The Sc-Li pair (ScGa–LiGa) in wurtzite gallium mononitride [P6_3mc, #186] (charge -1, spin 1/2, about C1 symmetry, nucleus: N with 3 Ga at 1.94 to 1.95 Å and 1 Li at 2.36 Å, with the most spin) was studied in r2SCAN on HSE06 geometries, where its e²Qq/h (¹⁴N) equals 3.57 MHz and its Voronoi atomic spin population ρ equals 0.702 electrons.

The vacancy-Si pair (VN–SiB) in cubic boron nitride (charge 0, spin 1, about C3v symmetry, nucleus: N with 4 B at 1.54 to 1.57 Å, 2.8 Å from the atom with the most spin, mean of 6 alike) was studied in r2SCAN on HSE06 geometries (remark: the sign means little, as η is near 1), where its e²Qq/h (¹⁴N) equals 0.22 MHz.